CdCaSi2P4 (No. 5) by r2SCAN+rVV10 => atomic volume 21.2 Å³/atom
MoCrLaCaO6 (No. 7) by r2SCAN+U => atomic volume 12.0 Å³/atom
LaB2C (R-3m), no spin by DFT-r2SCAN => atomic volume 13.0 Å³/atom
Cu3PdLa3 (No. 44) by DFT-r2SCAN => atomic volume 23.8 Å³/atom